Simulation summary

- (0001) Au₃Cu₃Ga surface (space group P6₃/m), d_slab = 9.0 Å: DFT (r2SCAN) surface energy per unit area 1.0 J/m2
- Ca₃N₈Nb₃Ta (space group R3̄m), P atom occupying a N lattice site (3-fold site), dopant: P, 12.5%: hybrid DFT (HSE06) density of states within about 0.4 eV of the Fermi energy 0.196 states/eV per atom
- AgAuS₄ (space group P2/c), P atom occupying a S lattice site (site 1 of 2), site fraction 1/16: hybrid DFT (HSE06) (remark: doubtful: it includes the strain energy of another functional's geometry) substitution energy 0.8 eV
- AgCl₆Cs₂Pb (space group I4/m), neutral Ag-on-Pb antisite defect, relative to the pure elements, supercell of 40 atoms: r²SCAN+rVV10 (remark: doubtful) energy of formation 2.5 eV
- CuPdBiSe3 (space group P212121): r²SCAN+D3(BJ)-ATM+SOC (remark: doubtful: it includes the strain energy of another functional's geometry) heat of formation -0.3 eV per atom
- Ag₂Al₇Ca₂La (space group R3̄m): PET-OMAD-S (machine-learned potential) θ_D from the mean sound velocity 347.4 K
- Bi₂Pd (space group Pa3̄), neutral Pd-on-Bi antisite defect, 24-atom supercell: MS2 density of states within about 0.4 eV of the Fermi energy 0.503 states/eV per atom
- (0 1 0) Be₂SSe₄Zn₃ surface (space group Cm), d_slab = 3.8 Å: DFT (PBEsol) surface energy per unit area 0.4 J/m2
- Al₂CoIr, slab model of the (110) surface, ~10 Å thick: DFT (LDA) density of states within about 0.2 eV of the Fermi energy 0.473 states/eV per atom, largest local spin magnetic moment μ_spin 0.001 μ_B
- RbKNaReO4 (space group I-4): DFT (r2SCAN) V/N 18 Å3/atom
- Si₂SnY₅ (space group I4/mcm), neutral vacant Si site, 32-atom supercell: DFT (PBEsol) (remark: doubtful: it relaxed to a cell whose proportions differ from the given one's by over 8%) density of states within about 0.4 eV of the Fermi energy 1.145 states/eV per atom
- (1 0 1) Ag₄Ca₅Pd surface (space group P4/mmm), d_slab = 3.5 Å: optB88-vdW density of states within about 0.2 eV of the Fermi energy 0.790 states/eV per atom
- AgAuZr₄ (space group P4/mmm): DFT (PBEsol) density of states within about 0.2 eV of the Fermi energy 0.595 states/eV per atom
- ordered W₀.₂Mo₀.₈Se₂ (space group Cm), ultrathin sheet, 1 ML: r²SCAN+SOC (remark: doubtful: it includes the strain energy of another functional's geometry) heat of formation -0.7 eV per atom
- Bi₂ClO₄Yb (space group P4/mmm), neutral vacant O site, 32-atom supercell: optPBE-vdW (remark: doubtful: the average over energy may be far from the value at the Fermi level itself, and can even change the other way) density of states within about 0.4 eV of the Fermi energy 0.522 states/eV per atom
- Ag₂CdS₃SeSi (space group Cm): DFT (PBEsol) heat of formation -0.4 eV per atom
- CN₄Ti₈ (space group R3̄m), neutral vacant N site (site 2 of 2), 26-atom supercell: DFT (PBEsol) density of states within about 0.4 eV of the Fermi energy 0.617 states/eV per atom
- CaFe₂PSi (space group I4mm), neutral vacant Si site, relative to the pure elements, supercell of 25 atoms: DFT (LDA) (remark: doubtful: it includes the strain energy of another functional's geometry) energy of formation 4.4 eV
- (0 1 0) Ag₃F₇Mn surface (space group Cm), d_slab = 7.1 Å: hybrid DFT (HSE06) magnetization M 0.3 μ_B/atom
- Hg₃Mg₂S₆Se₄Zn₅ (space group C2): revPBE0 (remark: doubtful: it includes the strain energy of another functional's geometry) ΔH_mix relative to MgZn₄S₃Se₂ (I4̄m2) and MgHg₄S₃Se₂ (I4̄m2) 2.836 meV atom⁻¹
- CaMg₅Sn₆, slab model of the (010) surface, ~14 Å thick ({110} of the parent tetragonal lattice), outermost Mg replaced by Zn: HSE03 E_vac − E_F 4.1 eV
- magnesium hexafluorostannate (MgSnF₆) (space group R3̄), (112̄0) facet, d_slab = 13.3 Å: HSE12 ionization potential 11.7 eV
- TaNbMo2 (space group Pmmm), neutral Ta-on-Mo antisite (next to 4 Mo and 4 Ta), 32-atom cell: DFT (PBEsol) density of states within about 0.4 eV of the Fermi energy 0.731 states/eV per atom
- NiRuSi, slab model of the (001) surface, thickness t ≈ 10 Å (ordered-cell indices): DFT (PBEsol) E_vac − E_F 4.8 eV